Simulation summary

Q: What does GGA-PBEsol give for Mn2GeMoO7 (Cm, no. 8)?
A: The E_f is -1.74 eV atom⁻¹.

Task: estimate the HSE06@PBE result for MoSeS (molybdenum sulfoselenide) (P-3m1, no. 164) ((0001) biaxial strain, ε_∥ = +1.6%, ε_⊥ = 0).
Answer: calculated smallest valence-to-conduction band gap at the same k-point 0.977 eV

Task: estimate the GGA-PBE result for Mo2As2O (R-3m).
Answer: near-Fermi-level density of states (DOS, window half-width ≈ 0.2 eV) 0.731 states/eV per atom

Task: estimate the PBE+D3(BJ) result for Li4Ga4SSe7 (P3m1, no. 156).
Answer: E_f -0.63 eV atom⁻¹